amorphous-phase In2O3, In atom (bonded to 6 O; 3.59 Å from the defect) at an O vacancy holding one H (charge -1; as H on metal; the missing O was bonded to 4 In; nearest metals In at 1.9 Å, In at 2.2 Å, In at 2.4 Å, In at 2.4 Å and In at 3.4 Å); HSE06 on r2SCAN geometries (remark: such values missed their lab check, which had only other elements; a learned potential made the glass; it may ionize in a larger cell; metals trap two of the electrons, and in HSE06 such forms are almost never as stable as charge +1; includes a lasting rearrangement of the glass); C_Q(¹¹⁵In): 121 MHz
amorphous In-Ga oxide (In:Ga = 3:1), In atom (bonded to 6 O; 3.19 Å from the defect) at an O vacancy (charge +2; the missing O was bonded to 3 In; nearest metals In at 2.5 Å, In at 2.6 Å, In at 2.9 Å, Ga at 3.1 Å and In at 3.2 Å); DFT-r2SCAN (remark: such values missed their lab check, which had only other elements; a learned potential made the glass; includes a lasting rearrangement of the glass); C_Q(¹¹⁵In): 184 MHz; ηQ: 0.49
amorphous In-Ga-Zn oxide (In:Ga:Zn = 10:1:1), In atom (bonded to 6 O at 2.06 to 2.37 Å), defect-free, quenched sample 5; DFT-r2SCAN (remark: such values missed their lab check, which had only other elements; a learned potential made the glass); C_Q(¹¹⁵In): 358 MHz; ηQ: 0.23
amorphous 3:2:1 indium-gallium-zinc oxide, In atom (bonded to 5 O; 3.94 Å from the defect) at an O vacancy (charge +2; the missing O was bonded to 1 In, 2 Ga and 1 Zn; nearest metals In at 2.3 Å, Ga at 2.3 Å, Ga at 2.4 Å, Zn at 2.9 Å and Ga at 3.0 Å); HSE06 on r2SCAN geometries (remark: such values missed their lab check, which had only other elements; a learned potential made the glass); C_Q(¹¹⁵In): -342 MHz